In2Ga2P2SbAs (Pm), Pm order with 46% unlike pairs | rev-vdW-DF2 (remark: doubtful: it includes the strain energy of another functional's geometry) | energy relative to the Pm order with 62% unlike pairs 22.26 meV/atom